Calculated properties

| crystal | space group | method | result |
|---|---|---|---|
| LaAl7 | Fm-3m, no. 225 | r²SCAN | mean net atomic charge of La from Bader analysis 0.60 e; mean net atomic charge of Al from Bader analysis -0.09 e |
| KSnO(PO4) | Pna21 | r²SCAN | mean net atomic charge of K from Bader analysis 0.89 e; mean net atomic charge of Sn from Bader analysis 2.66 e; mean net atomic charge of P from Bader analysis 3.88 e; mean net atomic charge of O from Bader analysis -1.49 e |
| RbFePaO5 | C2/c, no. 15 | r2SCAN+U | mean net atomic charge of Rb from Bader analysis 0.87 e; mean net atomic charge of Fe from Bader analysis 1.88 e; mean net atomic charge of Pa from Bader analysis 3.00 e; mean net atomic charge of O from Bader analysis -1.15 e |
| RhPdSn4 | P4/mmm, no. 123 | r²SCAN | mean net atomic charge of Rh from Bader analysis -0.94 e; mean net atomic charge of Pd from Bader analysis -0.86 e; mean net atomic charge of Sn from Bader analysis 0.45 e |